DFT results

Calculations on the mean spectrum of 8 random O atoms in amorphous mixed oxide of indium, gallium and zinc in the atomic proportions 2:1:3 (pristine structure from quench run 2, 1 eV line broadening, absolute energy scale set by the measured peak of ZnO) with r2SCAN with a full core hole (remark: not checked against measurements; a learned potential made the glass) yield a σ_abs at the only O K-edge peak of 1.02 Mb.
With LAK with a full core hole on r2SCAN geometries, we obtain for an O atom (of a hydroxyl; neighbours Zn at 2.01 Å (which has 4 O), In at 2.21 Å (6 O), In at 2.22 Å (6 O); H at 0.984 Å; 0.98 Å from the defect) at interstitial H (charge +1; as a hydroxyl; nearest metals Zn at 2.4 Å, Ga at 2.5 Å, In at 2.7 Å, In at 2.7 Å and In at 3.0 Å) in amorphous mixed oxide of indium, gallium and zinc in the atomic proportions 5:1:6 (broadening = 1 eV, energy calibrated to expt. ZnO peak) (remark: not checked against measurements; a learned potential made the glass; includes a lasting rearrangement of the glass) a σ_abs at the only O K-edge peak of 1.36 Mb.
Calculations on an O atom (neighbours Ga at 1.90 Å (which has 4 O), Ga at 1.96 Å (6 O), In at 2.08 Å (5 O)) in amorphous In-Ga-O with In:Ga = 3:1 (pristine structure from quench run 7, 1 eV line broadening, absolute energy scale set by the measured peak of ZnO) with LAK with a full core hole on r2SCAN geometries (remark: not checked against measurements; a learned potential made the glass) yield an O K-edge absorption cross section at the 1st of 2 peaks of 0.77 Mb and a cross section at the 2nd of 2 maxima in the O K-edge NEXAFS of 1.25 Mb.
With r2SCAN with half a core hole, we obtain for an O atom (of a hydroxyl; neighbours In at 2.06 Å (which has 5 O), In at 2.10 Å (6 O); H at 0.988 Å; 0.99 Å from the defect) at interstitial H (charge +1; as a hydroxyl; nearest metals In at 2.6 Å, In at 2.6 Å, Ga at 2.8 Å, Zn at 3.1 Å and In at 3.1 Å) in a-InGaZnO4 (low density, 5.53 g/cc) (broadening = 1 eV, energy calibrated to expt. ZnO peak) (remark: not checked against measurements; a learned potential made the glass; includes a lasting rearrangement of the glass) an O K-edge absorption cross section at the 1st of 3 peaks of 0.73 Mb, a cross section at the 2nd of 3 maxima in the O K-edge NEXAFS of 1.46 Mb and an O K-edge XANES peak cross-section (peak 3 of 3) of 0.48 Mb.
With r2SCAN with a full core hole, we obtain for an O atom (neighbours Zn at 1.95 Å (which has 4 O), Zn at 2.00 Å (5 O), In at 2.20 Å (6 O), In at 2.35 Å (6 O)) in amorphous In-Zn-O with In:Zn = 1:1 (pristine structure from quench run 6, 1 eV line broadening, absolute energy scale set by the measured peak of ZnO) (remark: not checked against measurements; a learned potential made the glass) an O K-edge absorption cross section at the 1st of 3 peaks of 1.21 Mb, a cross section at the 2nd of 3 maxima in the O K-edge NEXAFS of 0.62 Mb and an O K-edge XANES peak cross-section (peak 3 of 3) of 0.50 Mb.
With r2SCAN with a full core hole, we obtain for an O atom (of a hydroxyl; neighbours In at 2.25 Å (which has 6 O), In at 2.29 Å (6 O), In at 2.30 Å (6 O); H at 0.983 Å; 0.98 Å from the defect) at interstitial H (charge +1; as a hydroxyl; nearest metals Zn at 2.4 Å, In at 2.5 Å, In at 2.6 Å, In at 2.7 Å and Zn at 2.8 Å) in amorphous In-Zn oxide (In:Zn = 2:1) (1 eV broadening, energy scale calibrated to ZnO's measured peak) (remark: not checked against measurements; a learned potential made the glass) an O K-edge absorption cross section at the 1st of 3 peaks of 1.39 Mb, a cross section at the 2nd of 3 maxima in the O K-edge NEXAFS of 1.16 Mb and an O K-edge XANES peak cross-section (peak 3 of 3) of 0.36 Mb.
Calculations on an O atom (neighbours Ga at 1.96 Å (which has 4 O), Zn at 1.97 Å (4 O), Zn at 2.14 Å (4 O), Zn at 2.14 Å (4 O); 1.78 Å from the defect) at an O vacancy (charge +2; the missing O was bonded to 1 Ga and 3 Zn; nearest metals Ga at 1.8 Å, Zn at 2.0 Å, Zn at 2.3 Å, Zn at 2.5 Å and Ga at 2.9 Å) in amorphous In-Ga-Zn oxide (In:Ga:Zn = 1:1:4) (1 eV broadening, energy scale calibrated to ZnO's measured peak) with LAK with a full core hole on r2SCAN geometries (remark: not checked against measurements; a learned potential made the glass) yield a σ_abs at the only O K-edge peak of 1.18 Mb.
With r2SCAN with half a core hole, we obtain for an O atom (of a hydroxyl; neighbours Ga at 1.87 Å (which has 4 O), Ga at 2.15 Å (5 O), In at 2.34 Å (6 O); H at 0.995 Å; 1.0 Å from the defect) at interstitial H (charge +1; as a hydroxyl; nearest metals Ga at 2.2 Å, Zn at 2.4 Å, Ga at 2.7 Å, In at 2.8 Å and In at 2.9 Å) in amorphous mixed oxide of indium, gallium and zinc in the atomic proportions 1:4:1 (broadening = 1 eV, energy calibrated to expt. ZnO peak) (remark: not checked against measurements; a learned potential made the glass) an O K-edge absorption cross section at the 1st of 4 peaks of 0.99 Mb, a cross section at the 2nd of 4 maxima in the O K-edge NEXAFS of 1.21 Mb, an O K-edge XANES peak cross-section (peak 3 of 4) of 1.20 Mb and an O K-edge absorption cross section at the 4th of 4 peaks of 0.70 Mb.
Calculations on an O atom (neighbours Ga at 1.83 Å (which has 4 O), Zn at 2.03 Å (4 O), In at 2.10 Å (6 O)) in amorphous mixed oxide of indium, gallium and zinc in the atomic proportions 1:3:6 (pristine structure from quench run 7, 1 eV line broadening, absolute energy scale set by the measured peak of ZnO) with LAK with a full core hole on r2SCAN geometries (remark: not checked against measurements; a learned potential made the glass) yield an O K-edge absorption cross section at the 1st of 3 peaks of 1.19 Mb, a cross section at the 2nd of 3 maxima in the O K-edge NEXAFS of 0.97 Mb and an O K-edge XANES peak cross-section (peak 3 of 3) of 0.37 Mb.
With LAK with a full core hole on r2SCAN geometries, we obtain for an O atom (neighbours Ga at 1.89 Å (which has 5 O), Ga at 1.93 Å (5 O), In at 2.05 Å (5 O)) in amorphous In-Ga oxide (In:Ga = 1:5) (defect-free, quenched sample 3, rearranged to a lower form, 1 eV broadening, energy scale calibrated to ZnO's measured peak) (remark: not checked against measurements; a learned potential made the glass) an O K-edge absorption cross section at the 1st of 3 peaks of 1.08 Mb, a cross section at the 2nd of 3 maxima in the O K-edge NEXAFS of 0.91 Mb and an O K-edge XANES peak cross-section (peak 3 of 3) of 0.63 Mb.
Calculations on an O atom (of a hydroxyl; neighbours Zn at 1.95 Å (which has 5 O), In at 2.10 Å (6 O); H at 0.983 Å; 0.98 Å from the defect) at interstitial H (charge +1; as a hydroxyl; nearest metals Zn at 2.3 Å, In at 2.6 Å, Ga at 2.8 Å, Zn at 2.9 Å and Ga at 2.9 Å) in amorphous In-Ga-Zn oxide (In:Ga:Zn = 1:3:2) (1 eV broadening, energy scale calibrated to ZnO's measured peak) with r2SCAN with half a core hole (remark: not checked against measurements; a learned potential made the glass; includes a lasting rearrangement of the glass) yield an O K-edge absorption cross section at the 1st of 2 peaks of 0.84 Mb and a cross section at the 2nd of 2 maxima in the O K-edge NEXAFS of 1.51 Mb.
Calculations on an O atom (neighbours Zn at 2.00 Å (which has 4 O), Zn at 2.05 Å (4 O), In at 2.20 Å (6 O), In at 2.22 Å (5 O)) in amorphous In-Zn-O with In:Zn = 1:2 (pristine structure from quench run 7, 1 eV line broadening, absolute energy scale set by the measured peak of ZnO) with LAK with a full core hole on r2SCAN geometries (remark: not checked against measurements; a learned potential made the glass) yield an O K-edge absorption cross section at the 1st of 3 peaks of 1.07 Mb, a cross section at the 2nd of 3 maxima in the O K-edge NEXAFS of 0.68 Mb and an O K-edge XANES peak cross-section (peak 3 of 3) of 0.59 Mb.
With r2SCAN with a full core hole, we obtain for an O atom (neighbours Ga at 1.84 Å (which has 4 O), Ga at 1.92 Å (5 O), In at 2.08 Å (6 O)) in amorphous In-Ga-Zn oxide (In:Ga:Zn = 3:2:1) (defect-free, quenched sample 3, 1 eV broadening, energy scale calibrated to ZnO's measured peak) (remark: not checked against measurements; a learned potential made the glass) an O K-edge absorption cross section at the 1st of 4 peaks of 0.92 Mb, a cross section at the 2nd of 4 maxima in the O K-edge NEXAFS of 0.81 Mb, an O K-edge XANES peak cross-section (peak 3 of 4) of 0.83 Mb and an O K-edge absorption cross section at the 4th of 4 peaks of 0.66 Mb.
Calculations on an O atom (neighbours Zn at 1.94 Å (which has 4 O), Zn at 1.96 Å (4 O), In at 2.09 Å (6 O), In at 2.29 Å (5 O)) in amorphous mixed oxide of indium, gallium and zinc in the atomic proportions 3:1:1 (pristine structure from quench run 6, 1 eV line broadening, absolute energy scale set by the measured peak of ZnO) with LAK with a full core hole on r2SCAN geometries (remark: not checked against measurements; a learned potential made the glass) yield an O K-edge absorption cross section at the 1st of 4 peaks of 1.05 Mb, a cross section at the 2nd of 4 maxima in the O K-edge NEXAFS of 0.71 Mb, an O K-edge XANES peak cross-section (peak 3 of 4) of 0.44 Mb and an O K-edge absorption cross section at the 4th of 4 peaks of 0.44 Mb.
Calculations on an O atom (neighbours Ga at 1.82 Å (which has 4 O), Zn at 1.88 Å (4 O), Zn at 1.97 Å (4 O)) in amorphous Ga-Zn-O with Ga:Zn = 2:1 (pristine structure from quench run 1, 1 eV line broadening, absolute energy scale set by the measured peak of ZnO) with LAK with a full core hole on r2SCAN geometries (remark: not checked against measurements; a learned potential made the glass) yield an O K-edge absorption cross section at the 1st of 4 peaks of 0.99 Mb, a cross section at the 2nd of 4 maxima in the O K-edge NEXAFS of 0.75 Mb, an O K-edge XANES peak cross-section (peak 3 of 4) of 0.72 Mb and an O K-edge absorption cross section at the 4th of 4 peaks of 0.49 Mb.
With LAK with a full core hole on r2SCAN geometries, we obtain for an O atom (neighbours In at 2.04 Å (which has 5 O), In at 2.10 Å (5 O), In at 2.11 Å (5 O), In at 2.44 Å (7 O)) in amorphous mixed oxide of indium, gallium and zinc in the atomic proportions 4:1:1 (quenched configuration 7, free of defects, after an energy-lowering rearrangement, broadening width 1 eV, measured ZnO peak used as the energy calibration standard) (remark: not checked against measurements; a learned potential made the glass) an O K-edge absorption cross section at the 1st of 2 peaks of 1.05 Mb and a cross section at the 2nd of 2 maxima in the O K-edge NEXAFS of 0.77 Mb.